Computed values

compound, symmetry, system, functional, remark, maximum zone-center phonon frequency (no LO-TO splitting) [cm-1]
TiYZr, P3m1, cell parameters taken from YScZr, r2SCAN, without LO-TO splitting, 187
S3Sc2, R-3, at 1 GPa, PBEsol, without LO-TO splitting, 356